First-principles data

Task: estimate the rVV10 result for BGaNSb [Cmm2].
Answer: formation energy from the elements 0.26 eV/atom

Q: What does DFT (r2SCAN) give for Mg2Mo3O8 [C2/m] (remark: doubtful: two programs disagree under PBEsol)?
A: The DOS within ~0.4 eV of EF is 0.265 states/eV per atom.

Task: estimate the DFT (r2SCAN) result for CrTiN2 [Cm].
Answer: net magnetization 0.00 Bohr magnetons per atom

Q: What does SevenNet-l3i5 (machine-learned potential) give for FePtPd2 [P3m1] (remark: without LO-TO splitting)?
A: The highest optical phonon frequency at Γ is 334 cm^-1.

Q: What does DFT (r2SCAN) give for AlInO3 [R3c] (-1% equibiaxial strain in (0001))?
A: The electron effective mass is 0.32 m_e.

Q: What does HSE06+D3 give for LaAlCl6 [C2]?
A: The calculated density is 2.687 g/cc, the average distance from each atom to its closest neighbor is 2.388 angstrom, the a is 6.724 angstrom, the unit-cell edge length b is 11.69 angstrom, the β (conventional cell) is 111.6 deg and the mean bond length between the La site and its 6 nearest neighbours is 2.791 angstrom.

Task: estimate the PBEsol+DMFT result for NbS2Se4Sn2 [P3m1].
Answer: maximum PM-phase persistent d-shell moment 0.347 μB, highest instantaneous on-site magnetic moment of the d electrons 1.705 μB and QP mass enhancement 1.167

Q: What does DFT (r2SCAN) give for Li6UO6 [R-3m] (+3% biaxial strain in the (0001) plane, other dimensions held)?
A: The minimum optical phonon frequency ω_min at the Γ point (imaginary modes negative) is 88.31 cm^-1, the average ε∞ is 3.008, the direction-averaged n(0) is 1.734 and the double refraction (ne − no) is -0.076.